Computed values

DFT (r2SCAN) gives the Ta-F pair (Ta on Cu's site and F on Cu's site) in Cu (space group Fm-3m) (108-site supercell, 2.01 Å apart, on lattice sites 2.53 Å apart, sharing 4 host neighbours) (remark: this method missed its lab check on indium's pairs in Cu and Ag; the interaction reaches far, so further shells and periodic images may matter) a binding energy Eb (positive values indicate an attractive interaction) of 0.582 eV.